BaGaAlSe$_4$ [P4/nbm] | rev-vdW-DF2 | average electron effective mass 0.31 m_0